Formula, Symmetry, System, Method, Result
Co2InSb, P21, -1.5% uniaxial strain along [001], PET-MAD-S 1.6 (machine-learned potential), "energy relative to the unstrained cell 1.177 meV/atom; uniaxial stress, positive in tension -1.651 GPa"
LiH, Fm-3m, "+2% uniaxial strain along [111], other dimensions held", PBE, "energy relative to the unstrained cell 0.851 meV/atom; uniaxial stress, positive in tension 1.995 GPa"
MnCo6Pt, "P4/mmm, tetragonal", "(100) plane strained biaxially by +1.5%, remaining dimensions unchanged", MACE-MPA-0 (machine-learned potential), "energy relative to the unstrained cell 5.622 meV/atom; mean in-plane stress, positive in tension 4.945 GPa"
SnPt2S2Te3Se, -, "sheet, +2.4% uniaxial strain along a shortest lattice vector", PBEsol, "energy relative to the unstrained cell 4.468 meV/atom; uniaxial stress, positive in tension 1.498 N/m"